Simulation summary

compound & space group & case & theory & average nearest-neighbor outward relaxation at the defect site [Å] & largest displacement magnitude among host-lattice atoms [Å] \\
\hline
monoclinic Ge2Si & C2/m, No. 12 & neutral missing silicon atom (VSi) (next to 2 Ge and 2 Si), 36-atom cell & DFT (PBEsol) & -0.529 & 1.979 \\
rhombohedral Ge3Si3N8 & R3, No. 146 & neutral silicon-on-germanium antisite (SiGe), 28-atom cell & r2SCAN meta-GGA & -0.090 & 0.096 \\